Task: estimate the r²SCAN+rVV10 result for atomic F adsorbed on Si(100)-(2×1), with one Br on each dimer atom (0.85/nm² coverage) (remark: a bond of the surface opens).
Answer: Bader charge on the adsorbate (net, positive for electron loss) -0.90 e, vacuum energy level shift on adsorption -0.05 eV and absolute net spin population of the adsorbate from Hirshfeld analysis 0.00 μ_B